[HSE06 ΔSCF on r2SCAN+rVV10 geometries] clean (001) face of HfO₂ in the monoclinic phase, surface Hf atom (bonded to 7 O; 1.2 Å below the adsorbate-free surface's top heavy atom) beside reacted F2 (split into 2 × F (on Hf)), adsorbed at a surface density of 0.95 × 10¹⁴ per cm² (remark: its lab check passed, but had no case like this; the surface is metastable, as it has a lower form; other products may be lower; less sure for a transition metal in a compound): core-level Hf 4f7/2 binding-energy shift (relative to the substrate's own line) = -0.12 eV